Computed values

formula & space group & theory & mean atomic volume [Å^3/atom] \\
\hline
AsGa$_3$P$_2$ & No. 119 & DFT-PBEsol & 21 \\
HfWO4 & Cmmm & DFT (r2SCAN) & 12 \\